DFT results

| Crystal | Space group | Case | Theory | Remark | Result |
|---|---|---|---|---|---|
| amorphous Ta₂O₅ with 4.7 OH groups/nm² | - | O atom (in C3H8AlO2; bonded to H and Al) of the adsorbed product of the step O-AlMe(OiPr)* + H2O → O-Al(OH)(OiPr)* + CH4 (earlier: AlMe2(OiPr) monomer binds at O-H and loses Me as CH4), adsorption density 0.79 nm⁻² | PBEsol ΔSCF on r²SCAN+rVV10 geometries | its lab check passed, but had no case like this; one small patch, and a learned potential made the glass; the surface is metastable, as it has a lower form; the product may have lower forms | binding energy Eb of the oxygen 1s level with respect to the vacuum level of the surface without adsorbates (calibrated to one measured line) 535.85 eV; O 1s BE shift from the substrate signal 0.51 eV |
| monoclinic HfO2 | P21/c | C on O's site next to Sr on Hf's site, charge +2, on the O site with 3 Hf at 2.04 to 2.14 Å, atom: Sr with 7 O at 2.27 to 3.00 Å, part of the defect | r²SCAN | - | QTAIM atomic charge of Sr in the ground state 1.60 e |